We ran PBEsol ΔSCF on r²SCAN+rVV10 geometries on a surface Ru atom (bonded to 6 Al and 4 Ru, and to In of the adsorbate; level with the adsorbate-free surface's top heavy atom; one of 2 alike) beside reacted InMe3 (split into CH3In (on Al and Ru) and 2 × CH3 (on Al and Ru)) on bare RuAl(110) (coverage 1.00 per nm²) (remark: its lab check passed, but had no case like this; other products may be lower) and found that its Ru 3d5/2 core-level shift with respect to the substrate line is -0.02 eV.